DFT results

We ran r2SCAN molecular dynamics on one impact of a neutral 25 eV Cl atom on bare W(110) surface (incident along the normal, on a line that passes 0.87 Å from W at the top and 0.84 Å from W 2.1 Å below the top, slab at 0 K, depths below the host's highest atom, negative above it) (remark: one trajectory, not a mean) and found that its depth coordinate of the projectile at time 0.7 fs is -3.46 Å, its depth coordinate of the projectile at time 5.9 fs is -2.83 Å, its depth coordinate of the projectile at time 11 fs is -2.20 Å, its depth coordinate of the projectile at time 16.2 fs is -1.57 Å, its depth coordinate of the projectile at time 20.7 fs is -1.15 Å and its depth coordinate of the projectile at time 24.4 fs is -1.01 Å.